hydroxylated (-111) face of monoclinic-phase HfO2 bearing 2.3 terminal and 2.3 bridging OH groups per square nanometer, surface Hf atom (bonded to 6 O, and to Cl of the adsorbate; 1.6 Å below the adsorbate-free surface's top heavy atom; one of 2 alike) beside intact adsorbed TaCl5, coverage 0.76 × 10¹⁴ cm⁻² / r2SCAN+rVV10 (remark: a bond of the surface opens) / shortest Hf–O bond 2.05 Å / maximum Hf–O bond length 2.28 Å / d(Hf–Cl_ads) 2.62 Å